formula; space group; system; theory; remark; substitution energy [eV]
Sb₂SnTe₄; R3̄m, No. 166; Pt dopant on a Sn site, 1 in 4; PBEsol; doubtful: it includes the strain energy of another functional's geometry; 0.95